First-principles data

| Crystal | Symmetry | Case | Method | Remark | Result |
|---|---|---|---|---|---|
| monoclinic Sr3B6O11F2 | P2_1, #4 | vacancy on the boron sublattice, at (0.1, 0.86, 0.94) on Wyckoff site 2a, growth optimized to form this defect | r²SCAN with HSE06 band edges | - | formation energy with Fermi level in mid gap 2.02 eV |
| rhombohedral ScSbSe3 | R3m, #160 | vacancy on the selenium sublattice, Wyck. 3a, frac. coords. 0 0 0.82 | DD-RSH-CAM | further charges may be stable | transition level above valence band (+2/-2) 0.10 eV; transition level below conduction band (+2/-2) 1.17 eV |
| tetragonal MnRh4AuGa2 | P4/mmm, #123 | - | r²SCAN + SOC | - | orbital moments (spins along c, Mn) 0.024 μB; orbital moments (spins along c, Rh) 0.007 μB; orbital moments (spins along a, Mn) 0.023 μB; orbital moments (spins along a, Rh) 0.014 μB |
| NiIr | P4/nmm | - | r²SCAN + SOC | - | orbital moments (spins along c, Ir) 0.052 μB; orbital moments (spins along a, Ni) 0.038 μB; orbital moments (spins along a, Ir) 0.039 μB |